Simulation summary

[r²SCAN+rVV10//rev-vdW-DF2] an adlayer of CH2CHCHCH2 on Ru(10-15), 1.35 nm² cell (remark: at best metastable in rev-vdW-DF2; a forced packing, past saturation): mean adsorption energy (per adsorbate, negative for favorable adsorption) at a surface density of 5.2 nm⁻² = -1.51 eV